| formula | symmetry | system | functional | remark | result | measured |
|---|---|---|---|---|---|---|
| Fe3 Mn1 Si8 | P4/mmm | - | r2SCAN | the magnetic order is undecided | magnetic moment 0.1 μB per atom | - |
| In2SnBr6 | P-1 | (111) surface | r²SCAN+rVV10 | - | surface energy per unit area 0.1 J m⁻² | - |
| Al9 Sr5 | R-3m | N interstitial | r2SCAN | - | change in total magnetization of the cell upon insertion of one N atom 0.00 μB | - |
| FeCo7 | Im-3m | (211) surface | r2SCAN | - | surface energy per unit area 2.7 J m⁻² | - |
| O8 Pb2 Ti3 | C2/m | - | r²SCAN+U | - | formation energy from the elements -2.7 eV/atom | - |
| Ba1 O3 | Aea2 | - | r²SCAN for the defects, against the other code's G0W0 band edges | - | p-type pinning energy E_pin(p) − E_VBM(G₀W₀) 0.43 eV | - |
| Al3 Li1 Ni4 | P4/mmm | - | r2SCAN | - | volume 12 A^3/atom | - |
| B2 Ta2 Ti1 | P4/mbm | (111) surface plane | r2SCAN | - | work function Φ 4.5 eV | - |
| B2 nickel beryllide | - | (110) surface plane, nonmagnetic calculation | r2SCAN | - | surface energy per unit area 2.5 J m⁻² | - |
| HoTe3 (holmium tritelluride) | Cmcm | - | r²SCAN+D3 | - | incompressibility 47 GPa | - |
| ZrSi29N40 | Pm | - | HSE06 | - | theoretical electronic band gap 4.7 eV | - |
| Sr4Bi2O | I4mm | Te on Bi's site | the study of a defect (r²SCAN+rVV10, against HSE06's band edges) | - | defect formation energy (DFE) with E_F at the center of the band gap, under defect-favoring growth conditions -0.27 eV; ΔH_f of the defect at E_F = E_VBM + E_g/2 on its energetically preferred site, in its most favorable growth limit -0.27 eV | - |
| AgSn2Sb3 | Cc | (010) surface | the study of adsorption in HSE06+D4 (starting from r²SCAN+rVV10's structures) | - | HSE06-D4 adsorption energy of COOH -0.62 eV; HSE06-D4 adsorption energy of HCOO -1.23 eV; COOH adsorption energy minus HCOO adsorption energy using HSE06 with Grimme's D4 dispersion correction 0.613 eV | - |
| Hg3 In2 Se6 | R3 | (10-10) surface plane | r²SCAN+rVV10 | - | surface energy per unit area 0.4 J m⁻² | - |
| Ga16 Nd4 Pt3 | P4/mmm | - | r2SCAN | - | volume 19 A^3/atom | - |
| C1 O5 Sr3 | I4/mcm | - | r2SCAN | - | volume 13 A^3/atom | - |
| Ti6GeN | R-3m | - | r2SCAN | - | elongation of the equilibrium morphology 1; flatness of the Wulff polyhedron 1.04; percentage of total facet area from the dominant form in the equilibrium morphology 41 %; area-averaged γ of the equilibrium crystal shape (ECS) 2.198 J m⁻²; nanoparticle formation energy (size 5 nm) -0.456 eV/atom; degree of sphericity of the equilibrium crystal habit 0.97 | - |
| Cu2 Ge1 S2 Te1 | Cm | - | HSE06 | - | volume 21 A^3/atom | - |
| In2 S5 Se1 | P1 | - | r²SCAN+rVV10 | - | shear modulus 9 GPa; Young's modulus 23 GPa | - |
| Au1 Bi1 O2 | P2_1/m | - | HSE06 | - | theoretical electronic band gap 2.0 eV | - |
| Bi15 O24 Y1 | Pm | (001) surface plane | r²SCAN+rVV10 | - | surface energy per unit area 0.6 J m⁻² | - |
| InPS4 | I-4 | - | r²SCAN+rVV10 | - | calculated density 3.16 g cm⁻³; signed distance to the hull of all other phases (positive above) 1 meV per atom; atomisation energy per atom 3.58 eV/atom | density 3.177 g/cm³ (tetragonal, calculated from X-ray cell) |
| alpha-germanium monosulfide | - | start: r²SCAN | GW (G₀W₀@r²SCAN) | - | theoretical electronic band gap 1.8 eV | band gap 1.7 eV (orthorhombic distorted rocksalt) |
| Au1 Bi1 Pd2 | Fm-3m | - | r2SCAN | - | formation energy from the elements -0.2 eV/atom | - |